First-principles data

TaMoIr4Co2 in Pm
functional: r2SCAN
V/N: 14 A^3/atom

RbGaH in C2/m
functional: PBEsol
V/N: 23 A^3/atom

intermetallic SrMg₂Cu₂Sn₂ in R-3m
functional: r2SCAN
V/N: 23 A^3/atom

titanium orthosilicate in P6₃mc
functional: r2SCAN
V/N: 21 A^3/atom

Y5PdTe4 in I4/m
functional: PBEsol
V/N: 27 A^3/atom

intermetallic Pt₃Ag₂ in I4/mmm
functional: r2SCAN
V/N: 16 A^3/atom

Cd₂Mg₂STe₃ in Cm
functional: PBEsol
V/N: 31 A^3/atom

intermetallic ZrRuCoGa in F-43m
functional: PET-OMat-S (machine-learned potential)
V/N: 15 A^3/atom